DFT results

Calculations on Hg2ZnTe3 in I-4m2 with r²SCAN yield an enthalpy of formation of -0.31 eV/atom.
With PBEsol, we obtain for a neutral Pt vacancy defect (Vac(Pt)) in Ba2Pt6GaGe in R-3m (30-atom simulation cell) an electronic DOS in a window of about ±0.4 eV centered on the Fermi energy of 0.374 states/eV per atom.
Calculations on a (100)-oriented surface of Fe4ZnGa in C2/m (14.0 Å thick) with r²SCAN yield an electronic DOS in a window of about ±0.2 eV centered on the Fermi energy of 0.379 states/eV per atom, a spin polarization P close to the Fermi level of -28.57 % and a maximum local spin moment of 2.986 μ_B.
Calculations on an Al dopant on a Zn site (Al(Zn)) in Nb2CuZn3 in P63/mmc (sublattice concentration 1/18) with HSE06 yield an electronic DOS in a window of about ±0.4 eV centered on the Fermi energy of 0.608 states/eV per atom.
Calculations on the (10-10) surface of Ru3CuAl2 in P-3m1 (7.3 Å film) with HSE12s (remark: doubtful: it includes the strain energy of another functional's geometry) yield a surface energy of 2.16 J m-2.
With r2SCAN+SOC, we obtain for a (001)-oriented surface of ZrPtSi2 in Cmcm (7.8 Å thick) (remark: doubtful: it includes the strain energy of another functional's geometry) a surface energy of 1.64 J m-2.
With PBEsol, we obtain for ordered Ba1.5Sr0.5Zn4AlSn3 in Fmm2 (remark: doubtful) an electronic DOS in a window of about ±0.4 eV centered on the Fermi energy of 0.262 states/eV per atom.
Calculations on a neutral Ge vacancy (site 2 of 2) in TiGe3O8 in P2/m (48-atom cell) with AM05 yield a total spin moment per cell of 3.926 μ_B and a maximum local spin moment of 0.541 μ_B.
With r2SCAN+D3(BJ), we obtain for HfNbSeSTe2 in P1 an enthalpy of formation of -1.03 eV/atom.
Calculations on Lu substituting for Sn in fluorite-type PtSn2 in Fm-3m (1 in 16) with LDA (remark: doubtful: it includes the strain energy of another functional's geometry) yield a substitution energy E_sub of -1.74 eV.
With WC, we obtain for a (100)-oriented surface of ordered Cd0.8Hg0.2S in Imm2 (8.3 Å thick) an ionization energy of 5.87 eV.
Calculations on Li substituting for Be in Sr3BeN2O in P4/mmm (1 in 4) with r2SCAN+rVV10 (remark: doubtful: the moment doesn't fit the electron count, so bands are partly filled on this k-mesh) yield a total spin moment per cell of 0.556 μ_B and a maximum local spin moment of 0.160 μ_B.